First-principles data

PBEsol run on ordered Zr0.5Ti0.5Si (No. 26), superlattice, 4/4 stacking finished: average bond length from Zr to its 7 closest atoms = 2.742 Å